DFT results

Ti2AlN (space group P63/mmc), Mg migration by the vacancy mechanism, on Al's site, paired with a vacancy of Al by optB86b-vdW on r²SCAN geometries (remark: not checked against measurements; activation energies built on it missed their lab check) -> migration energy in the (001) plane 0.76 eV, highest saddle-point energy for solute jumps, relative to the most stable solute–vacancy pair 0.71 eV